Simulation summary

* Si(OEt)4 adsorbed on TiN(111), with a full layer of O in the places of the next N, and H on one O in three, coverage 0.62 per nm², intact: r²SCAN+rVV10 (remark: an idealized termination) shortest H···O hydrogen-bond distance (surface O-H donor) 1.80 Å, largest change in C-O bond length on adsorption 0.020 Å
* HCOOH adsorbed on α-cristobalite SiO2(101) with 4.9 Si-CH3 per nm², coverage 0.61 per nm², intact: r²SCAN+rVV10 shortest O-H···O hydrogen bond length, from the adsorbate's H to the acceptor 1.79 Å, largest change in O-H bond length on adsorption 0.018 Å, largest change in C-O bond length on adsorption -0.012 Å, largest change in C-H bond length on adsorption 0.002 Å